Calculated properties

| compound | method | remark | Gibbs adsorption energy within the harmonic approximation at 200 °C and 10 Pa [eV] | Gibbs adsorption energy within the harmonic approximation at 300 °C and 10 Pa [eV] | Gibbs adsorption energy within the harmonic approximation at 400 °C and 10 Pa [eV] |
|---|---|---|---|---|---|
| adsorbed cyclo-CH(CH2CH3)CH2CH2CH2CH2 on the (110) surface of molybdenum | r2SCAN+rVV10//rev-vdW-DF2 | the same calculation in rev-vdW-DF2 missed its lab check on binding energies | 0.30 | 0.56 | 0.81 |
| Mo(CO)6 adsorbate on the Si termination of hexagonal MoSi2(10-11) | optB88-vdW//rev-vdW-DF2 | the same calculation in rev-vdW-DF2 missed its lab check on binding energies | 0.71 | 0.95 | 1.20 |
| Al(C2H5)Cl2 adspecies on the Al termination of Al3Ti(110) | optB88-vdW//rev-vdW-DF2 | the same calculation in rev-vdW-DF2 missed its lab check on binding energies | -0.48 | -0.20 | 0.07 |
| adsorbed HCl on Si-terminated tetragonal WSi2(112) | r2SCAN+rVV10//rev-vdW-DF2 | the same calculation in rev-vdW-DF2 missed its lab check on binding energies | 0.68 | 0.87 | 1.06 |
| BCl3 adsorbed on the W (110) facet | RPBE//rev-vdW-DF2 | the same calculation in rev-vdW-DF2 missed its lab check on binding energies | 0.37 | 0.62 | 0.87 |
| BH2OCH(CH2N(CH3)2)(CH3) adsorbed on Ni(111) | optB88-vdW//rev-vdW-DF2 | the same calculation in rev-vdW-DF2 missed its lab check on binding energies | -0.44 | -0.16 | 0.12 |
| AlCl3 on Al-terminated θ-CuAl2(001) | optB88-vdW//rev-vdW-DF2 | the same calculation in rev-vdW-DF2 missed its lab check on binding energies | -0.68 | -0.44 | -0.20 |
| AlClF2 adsorbed on Al/Rh-terminated RhAl(110) | RPBE//rev-vdW-DF2 | the same calculation in rev-vdW-DF2 missed its lab check on binding energies; some starts fell apart, so it may be short-lived | 0.11 | 0.37 | 0.63 |
| AlCpI2 adsorbed on Al-terminated Al3Ta(110) | r2SCAN+rVV10//rev-vdW-DF2 | the same calculation in rev-vdW-DF2 missed its lab check on binding energies | -1.17 | -0.89 | -0.60 |
| Ru(C2H5)Cp(CO)2 adsorbed on Ru(10-15) | rev-vdW-DF2 | this method missed its lab check on binding energies | -2.05 | -1.74 | -1.42 |
| CH2CO adspecies on the Si termination of CoSi2(111) | optB88-vdW//rev-vdW-DF2 | the same calculation in rev-vdW-DF2 missed its lab check on binding energies | -0.23 | 0.05 | 0.33 |
| AlH3(N(CH3)3)(ads) on Rh(111) | r2SCAN+rVV10//rev-vdW-DF2 | the same calculation in rev-vdW-DF2 missed its lab check on binding energies; the slab's lower magnetic state isn't used | -3.35 | -3.09 | -2.83 |
| SiH2I2 adsorbate on the Si termination of TiSi(210) (axis convention b < c < a) | r2SCAN+rVV10//rev-vdW-DF2 | the same calculation in rev-vdW-DF2 missed its lab check on binding energies; some starts fell apart, so it may be short-lived | -0.73 | -0.47 | -0.20 |
| NO adsorbed on Si-terminated ZrSi2(021) (axes c < a < b) | r2SCAN+rVV10//rev-vdW-DF2 | the same calculation in rev-vdW-DF2 missed its lab check on binding energies; the surface itself rearranges | -1.63 | -1.37 | -1.12 |
| adsorbed HCp on the (110) surface of IrAl terminated by both aluminum and iridium | RPBE//rev-vdW-DF2 | the same calculation in rev-vdW-DF2 missed its lab check on binding energies | 0.60 | 0.89 | 1.18 |
| H2O adsorbed on the Al-terminated (110) surface of γ-TiAl | RPBE//rev-vdW-DF2 | the same calculation in rev-vdW-DF2 missed its lab check on binding energies | 0.77 | 0.97 | 1.17 |